DFT results

* Ti2Ir3In2 (R-3m): PBEsol + spin-orbit coupling a-axis plasma energy 3.1 eV, ħω_p,c 3.5 eV
* dhcp Cu: r2SCAN meta-GGA ħΩ_p 8.9 eV, vF,rms 1.08 ×10⁶ m/s, N_↑(EF) + N_↓(EF) 0.30 per eV per atom, electron–phonon mass-enhancement parameter λ 0.14, transport e-ph coupling strength (λtr) 0.14, phonon energy ħω where cumulative λtr(ω) reaches λtr/2 18 meV [experimental value: Cu (Fm-3m): plasma energy 8.9 eV, electron–phonon coupling constant 0.13 (average over Fermi surface)]
* CNb2P MAX phase: r2SCAN meta-GGA ħΩ_p 5.1 eV, vF,rms 0.64 ×10⁶ m/s, N_↑(EF) + N_↓(EF) 0.33 per eV per atom, electron–phonon mass-enhancement parameter λ 0.46, transport e-ph coupling strength (λtr) 0.48, phonon energy ħω where cumulative λtr(ω) reaches λtr/2 26 meV
* Mn3Pd5 (Cmmm): DFT (PBEsol) majority-spin plasma energy 3.2 eV, Fermi-level DOS of majority-spin electrons 0.20 per eV per atom, electron-phonon coupling strength in the majority-spin channel 0.12, transport e-ph coupling strength of majority-spin electrons 0.11, ωp for minority-spin electrons 2.5 eV, density of states at the Fermi energy in the minority spin channel 0.29 per eV per atom
* ordered Hf0.25Ti0.75N (Cmmm): PBEsol + spin-orbit coupling ħΩ_p 7.1 eV, vF,rms 0.69 ×10⁶ m/s, N_↑(EF) + N_↓(EF) 0.40 per eV per atom, electron–phonon mass-enhancement parameter λ 0.70, transport e-ph coupling strength (λtr) 0.91, phonon energy ħω where cumulative λtr(ω) reaches λtr/2 28 meV
* AlIr2Zn (P4/mmm): PBEsol + spin-orbit coupling ħΩ_p 6.2 eV, vF,rms 0.87 ×10⁶ m/s, logarithmic average phonon frequency ω_log 15 meV, Allen–Dynes root-mean-square phonon frequency ω2 20 meV, EPC constant λ × second moment of the phonon energy ⟨ω²⟩ 58 meV², phonon energy ħω where cumulative λ(ω) reaches λ/2 14 meV
* Ge2Mn3Sn (P6/mmm): DFT (PBEsol) plasma frequency per spin channel 1.9 eV, per-spin electronic density of states D(EF) 0.37 per eV per atom, λe-ph (spin-up and spin-down carriers, each) 0.46, transport EPC parameter in each spin channel 0.44
* TaGa3 (I4/mmm): PBEsol + spin-orbit coupling ħΩ_p 2.2 eV, vF,rms 0.43 ×10⁶ m/s, N_↑(EF) + N_↓(EF) 0.16 per eV per atom, electron–phonon mass-enhancement parameter λ 0.15, transport e-ph coupling strength (λtr) 0.16, phonon energy ħω where cumulative λtr(ω) reaches λtr/2 15 meV
* AsCaFRu (P4/nmm): r2SCAN meta-GGA ħΩ_p 2.7 eV, vF,rms 0.44 ×10⁶ m/s, logarithmic average phonon frequency ω_log 16 meV, Allen–Dynes root-mean-square phonon frequency ω2 21 meV, EPC constant λ × second moment of the phonon energy ⟨ω²⟩ 84 meV², phonon energy ħω where cumulative λ(ω) reaches λ/2 18 meV
* N4OTi8 (P-4m2): r2SCAN meta-GGA a-axis plasma energy 2.9 eV, ħω_p,c 3.0 eV
* Li4Ba (P63/mmc): r2SCAN meta-GGA ħΩ_p 2.7 eV, vF,rms 0.38 ×10⁶ m/s, logarithmic average phonon frequency ω_log 12 meV, Allen–Dynes root-mean-square phonon frequency ω2 20 meV, EPC constant λ × second moment of the phonon energy ⟨ω²⟩ 120 meV², phonon energy ħω where cumulative λ(ω) reaches λ/2 17 meV
* NiCuZn2 (P4/mmm): r2SCAN meta-GGA a-axis plasma energy 6.6 eV, ħω_p,c 8.7 eV
* Ba2Nb5O9 (P4/mmm): r2SCAN meta-GGA a-axis plasma energy 3.7 eV, ħω_p,c 1.2 eV
* Y4PdAl (F-43m): r2SCAN meta-GGA ħΩ_p 1.6 eV, vF,rms 0.17 ×10⁶ m/s, N_↑(EF) + N_↓(EF) 0.87 per eV per atom, electron–phonon mass-enhancement parameter λ 0.52, transport e-ph coupling strength (λtr) 0.51, phonon energy ħω where cumulative λtr(ω) reaches λtr/2 11 meV
* Cu4Si4Tb3 (Immm): r2SCAN meta-GGA ħΩ_p 3.2 eV, vF,rms 0.57 ×10⁶ m/s, N_↑(EF) + N_↓(EF) 0.20 per eV per atom, electron–phonon mass-enhancement parameter λ 0.17, transport e-ph coupling strength (λtr) 0.19, phonon energy ħω where cumulative λtr(ω) reaches λtr/2 16 meV
* α-C2La: r2SCAN meta-GGA a-axis plasma energy 5.2 eV, ħω_p,c 6.6 eV